Task: estimate the r²SCAN molecular dynamics result for the recoil ejection of S from the surface of monolayer of MoS2, then modified (S replaced by 2 O: 2.9 per nm²) (kick along the outward normal to the S atom, which has 4 S-Mo bonds to the surface and lies 2.17 Å below the highest atom, 1.40 nm² cell at 0 K) (remark: not checked against measurements).
Answer: estimated asymptotic outward kinetic energy of S for an initial recoil energy of 7.75 eV 0.81 eV and estimated asymptotic outward kinetic energy of S for an initial recoil energy of 8.385 eV 1.72 eV